Computed values

| Crystal | Space group | Method | Remark | Mean density of states in a window of roughly ±0.2 eV centred on EF [states/eV per atom] |
|---|---|---|---|---|
| ordered Si₀.₅Sn₀.₅ | Cm | rSCAN | doubtful | 0.036 |